Computed values

r2SCAN meta-GGA predicts that La2CoCuO6(11-20) surface [R-3, No. 148] (film thickness 10.9 Å) (remark: doubtful) has a max. atomic spin moment m_s of 2.188 μ_B.
HSE06+D3 predicts that Hf3S2Se2Te2 [C2, No. 5] has a computed bandgap energy of 0.82 eV.